DFT results

NaCuZnTe2 [P-4m2] by PET-OMat-S (machine-learned potential) => volume 26.3 Å³/atom